Simulation summary

crystal & space group & system & theory & remark & surface energy σ [J/m^2] \\
\hline
SrCuGe(11$\bar{2}$0) slab & P6$_{3}$/mmc & 6.2-Å-thick slab & HISS & doubtful: it includes the strain energy of another functional's geometry & 0.93 \\
Ti3MoRh2 & P4/mmm & (110) surface, 4.4 Å film & HSE06 & doubtful: it includes the strain energy of another functional's geometry & 2.30 \\
Sc$_{5}$CoNi$_{4}$(110) slab & P4/mmm & 6.6-Å-thick slab & PBEsol & - & 1.58 \\
NbIr$_{3}$(311) slab & Pm$\bar{3}$m & 5.9-Å-thick slab & PET-MAD-S 1.6 (machine-learned potential) & - & 3.43 \\
YPtAg & Cmcm & (010) surface, 19.0 Å film & HSE06 & doubtful: it includes the strain energy of another functional's geometry & 1.53 \\
ordered In$_{0.8}$Ga$_{0.2}$As$_{0.2}$Sb$_{0.8}$(11$\bar{2}$0) slab & R3m & 4.5-Å-thick slab & HSE06 & doubtful: it includes the strain energy of another functional's geometry & 0.35 \\
Ga$_{5}$AlP$_{4}$As$_{2}$(010) slab & Cm & 5.8-Å-thick slab & r2SCAN & - & 0.86 \\
SrCuBiS3 & P21/m & (010) surface, 3.9 Å film & r2SCAN & - & 0.48 \\
V$_{3}$C$_{2}$(0001) slab & R$\bar{3}$c & 4.6-Å-thick slab & HSE06 & doubtful: it includes the strain energy of another functional's geometry & 3.36 \\
Y$_{2}$RhSi$_{2}$(100) slab & P4/mbm & 9.7-Å-thick slab & r2SCAN & - & 1.58 \\
CaRh$_{2}$B$_{2}$(010) slab & Fddd & 9.2-Å-thick slab & r2SCAN & - & 1.83 \\
In2GaP2Sb & I-4m2 & (100) surface, 6.3 Å film & r²SCAN+rVV10 & - & 0.74 \\